Computed values

With hybrid DFT (HSE06), we obtain for interstitial Mo in monoclinic HfO2 in #14 (defect charge -1, electron spin 1/2, point symmetry ~C1) a net spin on all the Hf atoms of -0.08 electrons, a net spin on all the Mo atoms of 0.91 electrons and a net spin on all the O atoms of 0.17 electrons.